First-principles data

[Slack's formula on r2SCAN+rVV10's elastic constants] KOH·2H2O (P4mm): lattice thermal conductivity at 300 K by Slack's formula = 1.5 W/(m K)
[HSE06] tetragonal ScPaF₈ (P4/mcc, no. 124): calculated band gap = 6.06 eV
[r2SCAN] monoclinic BaCO₂F₂ (C2/m, no. 12): volume = 18.6 Å³/atom
[r2SCAN+rVV10] monoclinic NbReO₄Cl₄ (C2, no. 5): density = 3.84 g/cm³, energy above competing phases = 25 meV/atom, cohesive energy = 4.84 eV/atom
[r2SCAN] tetragonal barium titanate (P4₁, no. 76): shear modulus = 54 GPa, Young's modulus = 140 GPa [observed: BaTiO3 (P4mm): Young's modulus 110 GPa (ceramic, poled); BaTiO3 (tetragonal, P4mm): shear modulus 67 GPa (293 K, polycrystal average from single-crystal data)]
[PBEsol+DMFT at 600 K with a fixed double counting] NiAs-type nickel selenide, double counting: fixed, kelvin: 600: magnetic ions' share of the states at the poorer edge of the gap by DMFT, taken as 0 if there is no gap or a wide band sets it = 0.0 %
[r2SCAN] BaZnSi (P63/mmc): bulk modulus = 48 GPa
[r2SCAN] tetragonal IrAl₂ (I4/mmm, no. 139): density = 9.63 g/cm³, cohesive energy = 5.53 eV/atom, states at Fermi level = 0.293 per eV per atom
[HSE06] antifluorite Rb2O (Fm-3m): calculated least direct gap = 3.36 eV
[r2SCAN+rVV10] CsCuBr3 (C2221): magnetic moment = 0.00 μB/atom
[PBE] tetragonal CoNi₃Be₄ (P4/mmm, no. 123): volume = 8.8 Å³/atom
[r2SCAN] rhombohedral NaLiF₂ (R3̄m, no. 166): volume = 10.0 Å³/atom
[r2SCAN] Tl2CdF4 (Pbam): formation energy = -2.14 eV/atom
[r2SCAN] hexagonal ScPd₂Al (P6₃/mmc, no. 194): calculated band gap = 0.00 eV
[r2SCAN+U] tetragonal Sr₂VWO₆ (I4/m, no. 87): formation energy = -2.85 eV/atom
[r2SCAN] tetragonal ErNi₄P₂ (P4₂/mnm, no. 136): shear modulus = 86 GPa, Young's modulus = 225 GPa
[LDA] CrB3P5 (P3m1), compare: mixture: calculated band gap in LDA = 0.55 eV
[r2SCAN+U] La3Mn2NbO9 (P-3m1): formation energy = -3.04 eV/atom
[HSE06] trigonal lithium strontium orthosilicate (P3₁21, no. 152): calculated band gap = 6.47 eV
[an optimally tuned hybrid with spin-orbit coupling] cubic Rb₃YCl₆ (Fm3̄m, no. 225): calculated band gap = 8.44 eV
[r2SCAN] NbCoSi (Pnma): shear modulus = 141 GPa, Young's modulus = 352 GPa
[HSE06] monoclinic Li₄Ti₃O₈ (C2, no. 5): calculated least direct gap = 4.56 eV
[r2SCAN+rVV10] trigonal LiY₂CuTe₄ (P3m1, no. 156): magnetic moment = 0.00 μB/atom
[PBE0] monoclinic lithium magnesium borate (C2/c, no. 15): calculated band gap = 7.47 eV